DFT results

According to r2SCAN+U+rVV10, FeC6O4Cl2·3H2O (C2/c) has an occupation n_2p per O atom of 4.8, an occupied O 2p band center relative to the valence band maximum of -5.35 eV, an occupation n_3p per Cl atom of 5.0 and an occupied Cl 3p band center relative to the valence band maximum of -4.18 eV. According to r²SCAN, ScCo₅Ga₇ (Imm2) has a scandium 3d density of states at the Fermi energy per eV per scandium atom of 0.53, a cobalt 3d density of states at the Fermi energy per eV per cobalt atom of 0.74, a gallium 4s density of states at the Fermi energy per eV per gallium atom of 0.034 and a gallium 4p density of states at the Fermi energy per eV per gallium atom of 0.17.